When an O atom (bonded to 1 In and 2 Zn; 3.29 Å from the defect) at interstitial H (charge -1; as a hydroxyl; nearest metals Zn at 2.6 Å, Zn at 2.6 Å, In at 2.7 Å, Ga at 2.8 Å and Ga at 3.1 Å) in amorphous InGaZnO4 of low density (4.75 g/cm³) is calculated with HSE06 on r²SCAN geometries (remark: such values missed their lab check; a learned potential made the glass; metals trap two of the electrons, and in HSE06 such forms are almost never as stable as charge +1), the C_Q(¹⁷O) is 5.55 MHz.